Calculated properties

beta-quartz silicon(IV) oxide, +1.5% uniaxial strain along [1-100]; BKS (force field); energy relative to the unstrained cell: 1.309 meV/atom; uniaxial stress, positive in tension: 2.058 GPa
ZrHf3O8 (P-42m), -1.2% biaxial strain in the (001) plane; r²SCAN; energy relative to the unstrained cell: 6.563 meV/atom; mean in-plane stress, positive in tension: -7.689 GPa
MoP (molybdenum monophosphide) (P-6m2), +2.4% biaxial strain in the (0001) plane; PET-OMat-S (machine-learned potential); energy relative to the unstrained cell: 17.77 meV/atom; mean in-plane stress, positive in tension: 8.088 GPa
Al2GaB3N6 (Cm), +3% uniaxial strain along [100], other dimensions held; SevenNet-0+D3(BJ) (machine-learned potential); energy relative to the unstrained cell: 9.450 meV/atom; uniaxial stress, positive in tension: 11.55 GPa
Zr2PbBaO6 (P4/mmm), +1% biaxial strain in the (001) plane; LDA; energy relative to the unstrained cell: 3.392 meV/atom; mean in-plane stress, positive in tension: 3.685 GPa
GaMoAs (I4mm), +1.6% biaxial strain in the (110) plane, other dimensions held; PET-OMAD-S (machine-learned potential); energy relative to the unstrained cell: 8.997 meV/atom; mean in-plane stress, positive in tension: 5.788 GPa
Ga4In3As3Sb4 (R3m), +3% uniaxial strain along [0001]; MACE-MPA-0+D3(BJ) (machine-learned potential); energy relative to the unstrained cell: 6.588 meV/atom; uniaxial stress, positive in tension: 2.444 GPa
Ag2CuSn (Pmn21), -3.6% biaxial strain in the (001) plane; PET-MAD-S 1.6 (machine-learned potential); energy relative to the unstrained cell: 12.34 meV/atom; mean in-plane stress, positive in tension: -2.855 GPa
SiSn (Cm), +4.5% shear strain between [100] and [010]; PW91; energy relative to the unstrained cell: 5.491 meV/atom; shear stress: 1.443 GPa
CdI2-type MgBr2 (P-3m1), +0.5% biaxial strain in the (0001) plane; PET-OMat-S+D3(BJ) (machine-learned potential); energy relative to the unstrained cell: 0.340 meV/atom; mean in-plane stress, positive in tension: 0.405 GPa
GaInP2 (P3m1), -1.6% uniaxial strain along [0001]; PET-OMat-S+D3(BJ) (machine-learned potential); energy relative to the unstrained cell: 2.456 meV/atom; uniaxial stress, positive in tension: -2.200 GPa
ZnS (zinc monosulfide) (P3m1), -3.6% uniaxial strain along [0001], other dimensions held; SevenNet-0 (machine-learned potential); energy relative to the unstrained cell: 10.52 meV/atom; uniaxial stress, positive in tension: -4.653 GPa
CdHgS2 (P3m1), +1.6% biaxial strain in the (10-10) plane; PBEsol; energy relative to the unstrained cell: 2.918 meV/atom; mean in-plane stress, positive in tension: 1.256 GPa
Ge2As2STe4 (R3m), +1% biaxial strain in the (0001) plane; LDA; energy relative to the unstrained cell: 1.664 meV/atom; mean in-plane stress, positive in tension: 1.039 GPa
Ta2SrBa3O9 (P-3m1), +1.6% biaxial strain in the (11-20) plane, other dimensions held; PBEsol (remark: doubtful); energy relative to the unstrained cell: 5.239 meV/atom
Rb2FBr (P4/mbm), +1% uniaxial strain along [100], other dimensions held; WC; energy relative to the unstrained cell: 0.261 meV/atom; uniaxial stress, positive in tension: 0.287 GPa
WMoO6 (P4/mmm), +1% biaxial strain in the (001) plane; LDA; energy relative to the unstrained cell: 5.786 meV/atom; mean in-plane stress, positive in tension: 6.679 GPa
Nb2AsP (Cm), -1% uniaxial strain along [100]; PET-OMAD-S (machine-learned potential); energy relative to the unstrained cell: 0.893 meV/atom; uniaxial stress, positive in tension: -1.699 GPa
cubic barium metatitanate, +2.4% biaxial strain in the (001) plane; CHGNet 0.3.0 (machine-learned potential); energy relative to the unstrained cell: 11.97 meV/atom; mean in-plane stress, positive in tension: 5.864 GPa
CoSb2 (cobalt diantimonide) (Pnnm), -1% biaxial strain in the (010) plane; MACE-MPA-0 (machine-learned potential); energy relative to the unstrained cell: 2.369 meV/atom; mean in-plane stress, positive in tension: -1.850 GPa
Mg4SeTe3 (P3m1), -0.75% biaxial strain in the (0001) plane; PET-OMat-S (machine-learned potential); energy relative to the unstrained cell: 0.728 meV/atom; mean in-plane stress, positive in tension: -0.481 GPa
In2VPO8 (Amm2), +1.2% biaxial strain in the (001) plane; PET-OMAD-S (machine-learned potential); energy relative to the unstrained cell: 2.294 meV/atom; mean in-plane stress, positive in tension: 2.336 GPa
SnSiO4 (P6_3), -1% biaxial strain in the (0001) plane; PBE; energy relative to the unstrained cell: 0.731 meV/atom; mean in-plane stress, positive in tension: -0.508 GPa
zinc blende gallium monoarsenide, -1.5% biaxial strain in the (001) plane; MACE-MPA-0 (machine-learned potential); energy relative to the unstrained cell: 2.987 meV/atom; mean in-plane stress, positive in tension: -1.365 GPa